Computed values

When Sr on Ga's site in wurtzite GaN [P63mc] (charge +1, spin 1, about Cs symmetry, nucleus: N with 3 Ga at 1.96 to 1.99 Å and 1 Sr at 2.34 Å, with the most spin, mean of 2 alike) is calculated with r2SCAN on HSE06 geometries (remark: in a test radical the isotropic part was over 25% off the all-electron value), the isotropic part of the nitrogen-14 hyperfine tensor is 23.9 MHz and the nitrogen-14 anisotropic hyperfine parameter (A∥ − a)/2 is 16.6 MHz.
We ran r2SCAN on HSE06 geometries on F on O's site next to F on O's site in Si2N2O [Cmc21] (charge -1, spin 1/2, about Cs symmetry, nucleus: N with 3 Si at 1.71 to 1.80 Å, 1.8 Å from the atom with the most spin, mean of 2 alike) (remark: this charge is never the stable one; in a test radical the isotropic part was over 25% off the all-electron value) and found that its isotropic part of the nitrogen-14 hyperfine tensor is 21.0 MHz and its nitrogen-14 anisotropic hyperfine parameter (A∥ − a)/2 is 2.24 MHz.
When substitutional Ga on the Al site neighboring substitutional Ti on the Al site in 2H-AlN (charge 0, spin 1/2, about C1 symmetry, nucleus: N with 2 Al at 1.87 Å, 1 Ga at 1.93 Å and 1 Ti at 2.05 Å, 2.05 Å from the atom with the most spin) is calculated with DFT-HSE06, the isotropic part of the nitrogen-14 hyperfine tensor is -3.37 MHz, the nitrogen-14 anisotropic hyperfine parameter (A∥ − a)/2 is 0.96 MHz, the e²Qq/h (¹⁴N) is 1.00 MHz, the asymmetry parameter of the electric-field-gradient (EFG) tensor is 0.62, the Voronoi spin population of the atom is 0.023 electrons and the local s-channel spin population (PAW-sphere projection) is -0.001 electrons.
We ran DFT-HSE06 on substitutional Pd on the Si site in β-Si₃N₄ [P6₃/m, hexagonal] (charge 0, spin 1, about C1 symmetry, nucleus: N with 2 Si at 1.72 to 1.73 Å and 1 Pd at 1.98 Å, 1.98 Å from the atom with the most spin) (remark: the ground state is unsure) and found that its isotropic part of the nitrogen-14 hyperfine tensor is 7.19 MHz, its nitrogen-14 anisotropic hyperfine parameter (A∥ − a)/2 is 3.32 MHz, its Voronoi spin population of the atom is 0.134 electrons, its local s-channel spin population (PAW-sphere projection) is 0.006 electrons and its l = 1 component of the spin population in the atom's PAW sphere is 0.090 electrons.
We ran DFT-HSE06 on substitutional Si on the B site neighboring a H interstitial defect in h-BN [P6₃/mmc, hexagonal] (at the measured lattice, charge +1, spin 1/2, about Cs symmetry, nucleus: N with 3 B at 1.45 to 1.46 Å, 2.84 Å from the atom with the most spin) (remark: this charge is never the stable one) and found that its isotropic part of the nitrogen-14 hyperfine tensor is 17.7 MHz, its nitrogen-14 anisotropic hyperfine parameter (A∥ − a)/2 is 5.08 MHz, its e²Qq/h (¹⁴N) is 0.18 MHz, its asymmetry parameter of the electric-field-gradient (EFG) tensor is 0.15, its Voronoi spin population of the atom is 0.100 electrons and its local s-channel spin population (PAW-sphere projection) is 0.007 electrons.